A sulfur dopant on a phosphorus site (site 1 of 2) in Ga₇P₆As (space group R3) (1 in 12) was studied in HSE06, where its calculated widest gap near the Fermi level equals 2.158 eV and its calculated gap between filled and empty levels equals 0.000 eV.

A neutral selenium-site vacancy (site 3 of 3) in Hg₂Cd₂Se₃Te (space group P1) (32-atom cell) was studied in LDA, where its calculated widest gap near the Fermi level equals 0.442 eV and its calculated gap between filled and empty levels equals 0.442 eV.